Crystal  Symmetry  System  Functional  Remark  Result
SrPd2Bi2  P-1  Sb substituting for Bi (5-fold site), 1 in 12  PET-OMAD-S (machine-learned potential)  -  substitution energy -0.5 eV
SrAu10Zn2  P-1  neutral Zn interstitial, 26-atom cell, from the pure elements  PET-OMat-S (machine-learned potential)  -  defect formation energy 0.5 eV
Ba4TiCoO8  Cmmm  -  PET-OMat-S (machine-learned potential)  -  shear modulus (Hill average) 50.45 GPa; Young's modulus (Hill average) 127.0 GPa; highest zone-centre vibration of the computed cell 603.3 cm⁻¹; Poisson's ratio (Hill average) 0.258; longitudinal speed of sound in a polycrystal 5.063 km/s; transverse speed of sound in a polycrystal 2.890 km/s
Cu2PbTe3  Cm, No. 8  -  r²SCAN  -  computed band gap 0.0 eV
Ni3GeSi2  -  (001) film, about 8 Å thick ({101} on the underlying tetragonal axes), with Pd for the outermost Ni  HSE  -  computed band gap 0.0 eV
Al2Te2ClI  Cm, No. 8  Vac_Cl (q = 0) center, periodic cell with 36 atoms  r²SCAN+D3(BJ)  -  mean outward shift of the defect site's first shell of neighbours -0.062 Å; largest shift of a host atom 0.312 Å
Ca5LaN4  C2/m, No. 12  (010) slab, 7.2 Å thick film  HSE  doubtful: it includes the strain energy of another functional's geometry  surface energy 0.9 J/m2
CdHg4Te5  Imm2  (010) surface, 11.5 Å film  r²SCAN  -  ionization energy 5.2 eV
TaRuCuPt3  R3m, No. 160  -  GGA-PBEsol  -  energy of formation -0.1 eV/atom
Ba2AuO2I  R-3m, No. 166  (11-20) slab, 6.5 Å thick film  rev-vdW-DF2  -  electron affinity 2.3 eV
V3Mn2Al2  R-3m  neutral Mn-on-Al antisite, 28-atom cell  r²SCAN+rVV10  doubtful  density of states within about 0.4 eV of the Fermi level 0.623 states/eV per atom; largest spin moment on one atom 3.284 μB
TiTaNbRh  F-43m, No. 216  (110) slab, 6.7 Å thick film  MACE-MPA-0 (machine-learned potential)  -  surface energy 2.2 J/m2
FrNiBr3  P63/mmc, No. 194  Vac_Ni (q = 0) center, periodic cell with 30 atoms  r²SCAN  -  mean outward shift of the defect site's first shell of neighbours 0.175 Å; largest shift of a host atom 0.244 Å
La3Zn2Ga  Cmmm, No. 65  -  r²SCAN+D3(BJ)  -  volume 26 Å³/atom
thortveitite-type Ca2As2O7  C2/m  (110) surface, 16.6 Å film  HSE  doubtful: the cells may differ in a second way, such as a distortion that only some of them made, so their differences needn't come from the stated change  ionization energy 7.8 eV
Ca2Pd2Au3  C2/m, No. 12  (100) slab, 13.4 Å thick film  r²SCAN  -  mean distance to the nearest neighbour 2.742 Å; distance between the film's outermost nuclei 11.46 Å; shortest distance between two atoms 2.687 Å
PtTeCl2  P21/m, No. 11  Bi_Pt center, 1 of 8 replaced  r²SCAN+rVV10  -  lattice constant a 7.393 Å; lattice constant b 3.732 Å; lattice constant c 7.980 Å; mean distance from the doped site to its 5 nearest neighbours 2.817 Å; change in volume per atom 2.035 %
PtPd5  C2/m, No. 12  (010) slab, 4.1 Å thick film  r²SCAN+SOC  -  work function 4.6 eV
δ′-dititanium nitride  I41/amd, No. 141  -  r²SCAN+SOC  -  density of states within about 0.4 eV of the Fermi level 0.454 states/eV per atom
Ba4Zn2In  R-3m, No. 166  (10-11) slab, 9.8 Å thick film  BEEF-vdW  -  density of states within about 0.2 eV of the Fermi level 0.931 states/eV per atom
beta-magnesium silicide  -  Ir_Mg center, 1 of 32 replaced  LAK  doubtful: the moment doesn't fit the electron count, so bands are partly filled on this k-mesh  net spin moment of the cell 1.998 μB; largest spin moment on one atom 0.780 μB
CuSiP2  I-42d  -  MS1  -  density of states within about 0.4 eV of the Fermi level 0.496 states/eV per atom
akimotoite (magnesium metasilicate)  -  Se_Mg center, 1 of 14 replaced  HSE  -  substitution energy 9.2 eV
Ca2Ag  Pnma, No. 62  Ca_i (q = 0) center, 24-atom simulation cell, Ca-rich chemical potentials  PET-OMat-S (machine-learned potential)  -  defect formation energy 1.5 eV
Ni2AgSi  P4/mmm, No. 123  -  rev-vdW-DF2  doubtful: it includes the strain energy of another functional's geometry  energy of formation -0.3 eV/atom
Zr3TiO8  Pm, No. 6  -  GGA-PBEsol  -  median energy of the optical transitions 7.255 eV
Hf2MoPtSi2  Pmn21, No. 31  Zr_Hf center (9-fold site), 1 of 8 replaced  OFR2  doubtful: it includes the strain energy of another functional's geometry  substitution energy -0.2 eV
Y3NiZn2Al3  P-62m, No. 189  (10-10) slab, 18.0 Å thick film  SevenNet-0 (machine-learned potential)  -  surface energy 1.0 J/m2
NbVAl2  P4/mmm, No. 123  Cr_V center, 12.5% Cr doping  PBEsol+DMFT  -  largest lasting moment of a d shell in the paramagnet 2.501 μB; largest instantaneous moment of a d shell 3.073 μB
ScCu2Al3  P6/mmm, No. 191  Sc_Cu (q = 0) center, periodic cell with 36 atoms  HSE  -  density of states within about 0.4 eV of the Fermi level 0.316 states/eV per atom
V12CuGe3  Pmmm  -  r²SCAN  -  density of states within about 0.4 eV of the Fermi level 1.214 states/eV per atom
actinium oxybromide (AcOBr)  P4/nmm, No. 129  (101) slab, 11.1 Å thick film  GGA-PBEsol  -  electron affinity 1.1 eV